tetragonal FePtSc2 [No. 123], (110) facet, slab thickness = 6.7 Å by r²SCAN => vacuum work function 3.95 eV
trigonal GaIn2Te3 [No. 164], In_i[0] defect, 24-atom supercell by r²SCAN => displacement d_max of the most displaced host atom 3.086 Å
monoclinic As3Ga5Sb2 [No. 8], Ge_Sb defect, 1 out of 6 by r²SCAN (remark: doubtful) => substitutional energy 0.54 eV
orthorhombic Ca3In3Mg2 [No. 71] by r²SCAN => E_form -0.39 eV atom⁻¹